DFT results

r2SCAN predicts that MnPtCo3Ni3 (Amm2) (lattice fixed to that of MnFeCo3Ni3) has a magnetic moment per atom of 1.4 μB/atom.
HSE06 gives LaAgSeSO8 (P3m1) (under biaxial strain of +2.4% in the (0001) plane) an atomic volume of 16 Å³ per atom.
LDA predicts that C4H4Br2 (P-1) has a theoretical smallest direct gap of 2.878 eV.
PBEsol gives SiO2 (silica) (Cc) ((001)-plane biaxial strain: +1.5%, cell clamped out of plane) (remark: doubtful) a hole effective mass (harmonic mean over directions) of 2.316 mₑ.
r2SCAN gives Mn4Hg2SeTe5 (Cm) an average nearest-neighbor distance at the 4-coordinate Mn site of 2.727 Å.
As measured, In2Te3 (α, F-43m) at ambient pressure has a band gap of 1.1 eV (298 K). PBEsol+D3(BJ) gives Bi2Te3-type indium(III) telluride (R-3m) (under 2 GPa pressure) a theoretical E_g of 0.0 eV.
evGW0@r2SCAN gives Hf2Sn2S7Se (P3m1) a theoretical E_g of 1.7 eV.
r2SCAN predicts that Fe2Co7Pt3 (Cm) (remark: doubtful: it relaxed to a cell whose proportions differ from the given one's by over 8%) has a density of states within about 0.4 eV of the Fermi energy of 0.699 states/eV per atom, a spin polarization around the Fermi energy of -62.65 % and a max. atomic spin moment m_s of 3.165 Bohr magnetons.
OFR2 gives Sc4CSb2 (I4/mmm) a theoretical E_g of 0.0 eV.
PBEsol+D3 gives ordered Si0.5Ge0.5S2 (P1) a theoretical E_g of 2.5 eV.
LDA gives HfZr4In (Cmmm) a density of states within about 0.2 eV of the Fermi energy of 1.168 states/eV per atom.
MS1 predicts that CaWF6 (Fm-3m) has a theoretical E_g of 0.0 eV.
PBEsol gives BeCd2Se2Te (P3m1) (lattice fixed to that of BeZn2Se2Te) a ⟨d_NN⟩ of 2.338 Å and an average nearest-neighbor distance at the 4-coordinate Cd site of 2.508 Å.
PBEsol gives FeGe2 (iron digermanide) (I4/mcm) (uniaxial strain ε = +2% along [100]) an atomic volume of 14 Å³ per atom.
optB88-vdW predicts that Sr2S3 (P-1) has an atomic volume of 27 Å³ per atom.
MACE-MPA-0 (machine-learned potential) predicts that DyRu2BP (Cmcm) (under biaxial strain of -1.5% in the (001) plane) has an energy relative to the unstrained structure of 6.903 meV atom⁻¹ and an avg. in-plane stress (+ = tension) of -4.954 GPa.
HSE06 predicts that WAl4 (I4/m) has an atomic volume of 15 Å³ per atom.
r2SCAN predicts that delafossite copper gallium oxide (R-3m) has an electron band mass of 0.48 mₑ.
rev-vdW-DF2 gives Mo2VReTe8 (Imm2) (under biaxial strain of +2% in the (010) plane) (remark: doubtful: two programs disagree under rev-vdW-DF2) an energy relative to the unstrained structure of 8.820 meV atom⁻¹.
HSEsol gives LaRhAuGa2 (P4/nmm) a density of states within about 0.2 eV of the Fermi energy of 0.543 states/eV per atom.
PET-OMat-S (machine-learned potential) gives Ca2Cu3AlGa4 (P-4m2) a minimum optical phonon frequency ω_min at the Γ point (imaginary modes negative) of 63.89 cm^-1.
MACE-MPA-0 (machine-learned potential) gives RhCoHgAl (F-43m) an arithmetic mean of the Voigt and Reuss shear moduli of 37.84 GPa, a VRH Young's modulus of 105.6 GPa, an elastic stiffness c11 of 191.5 GPa, an elastic stiffness c12 of 155.9 GPa, an elastic stiffness c44 of 62.36 GPa and a polycrystalline Poisson's ratio ν (Hill average) of 0.395.
r2SCAN predicts that Ba2MnCrO6 (Fm-3m) (under 10 GPa pressure) has an atomic volume of 11 Å³ per atom.
HISS predicts that C7H5NS5 (P-1) has an electron band mass of 1.56 mₑ.